- MgHgZn2S4 in I-42m, (110) surface, ending in MgHgS2 over Zn2S2, from the bulk band edges: HSE06 conduction band minimum below the vacuum level 3.93 eV
- RhSiTe in P21/c, (001) surface, ending in Te over Si, from the bulk band edges: HSE06 conduction band minimum below the vacuum level 4.31 eV
- CaZrO3 in R-3c, (10-11) surface, ending in O over Zr, from the bulk band edges: HSE06 conduction band minimum below the vacuum level 2.10 eV
- BaCu2O2 in I41/amd, (100) surface, ending in half a plane of Cu over BaCuO2, from the bulk band edges: HSE06 conduction band minimum below the vacuum level 1.49 eV
- triclinic ZnP4O11(010) slab in P-1, terminated by O over O, 2 O, P, PO, P and O, from the bulk band edges: HSE06 conduction band minimum below the vacuum level 3.09 eV
- cubic Mg3CdTe4(210) slab in P-43m, terminated by Cd (out of MgCd) over a half-occupied layer of Te, a half-occupied layer of Mg and 2 Te, from the bulk band edges: HSE06 conduction band minimum below the vacuum level 3.22 eV
- monoclinic Ba2ZnO3(010) slab in C2/c, terminated by 2 Ba over 2 O, from the bulk band edges: HSE06 conduction band minimum below the vacuum level -0.93 eV
- Nd3CuSnS7 in P63, (10-10) surface, ending in half a plane of Cu over S, from the bulk band edges: r2SCAN (remark: 4f levels left out) conduction band minimum below the vacuum level 3.68 eV
- Rb2Ag(SCN)3 in P21/c, (001) surface, ending in S over Ag, from the bulk band edges: HSE06 conduction band minimum below the vacuum level 1.72 eV
- hexagonal Sr4OCl6(21-30) slab in P63mc, terminated by Cl over Cl (out of SrOCl), Cl, a half-occupied layer of Sr, Sr, 2 Cl, a half-occupied layer of Sr, SrO (out of SrOCl) and Cl, from the bulk band edges: HSE06 conduction band minimum below the vacuum level 1.18 eV
- hexagonal CsMnI3(10-11) slab in P63/mmc, terminated by a half-occupied layer of I over Mn, from the bulk band edges: r2SCAN+U+rVV10 conduction band minimum below the vacuum level 3.37 eV
- orthorhombic RhVO4(112) slab in Cmcm, terminated by 2 O over O, from the bulk band edges: r2SCAN conduction band minimum below the vacuum level 5.72 eV
- α-Mg3Bi2(10-11) slab in P-3m1, terminated by Mg over Bi, from the bulk band edges: HSE06 conduction band minimum below the vacuum level 3.41 eV
- tetragonal Sr2SiO3Cl2(101) slab in I4/m, terminated by a half-occupied layer of Cl over Sr, OCl, Sr, Cl, O, a half-occupied layer of Cl and SrSi, from the bulk band edges: r2SCAN conduction band minimum below the vacuum level 1.89 eV
- monoclinic NiS6F2(11-1) slab in C2/m, terminated by 2 S over F, from the bulk band edges: HSE06 conduction band minimum below the vacuum level 3.68 eV
- tetragonal Ca2FeO3Cl(100) slab in P4/nmm, terminated by Ca2FeO3Cl over Ca2FeO3Cl, from the bulk band edges: r2SCAN+U conduction band minimum below the vacuum level 2.23 eV
- monoclinic SrCaSiO4(010) slab in P21/m, terminated by O over SrCaSiO2, from the bulk band edges: r2SCAN conduction band minimum below the vacuum level 1.70 eV
- tetragonal Hg2GeSiP4(110) slab in I-4, terminated by P over HgGe, from the bulk band edges: HSE06 conduction band minimum below the vacuum level 4.01 eV
- HgCdS2 in Pmn21, (010) surface, ending in CdS over CdS, from the bulk band edges: HSE06 conduction band minimum below the vacuum level 5.18 eV
- tetragonal CuAlGeSe4(001) slab in I-4, terminated by a half-occupied layer of Al over 2 Se, from the bulk band edges: r2SCAN conduction band minimum below the vacuum level 4.38 eV
- monoclinic C2H4O6P2Sn2(001) slab in P21/c, terminated by Sn over O, HO, H, P, C, O and Sn, from the bulk band edges: r2SCAN+rVV10 conduction band minimum below the vacuum level 0.80 eV
- C40 CrSi2(10-10) slab in P6222, terminated by a half-occupied layer of Cr over 2 Si, from the bulk band edges: HSE06 conduction band minimum below the vacuum level 2.79 eV
- orthorhombic Zn2InPN4(120) slab in Pmn21, terminated by Zn over N, In (out of InN), N (out of InN) and ZnPN2, from the bulk band edges: r2SCAN conduction band minimum below the vacuum level 3.25 eV
- monoclinic FeTaO4(010) slab in P2/c, terminated by 2 O over Fe, from the bulk band edges: HSE06 conduction band minimum below the vacuum level 4.34 eV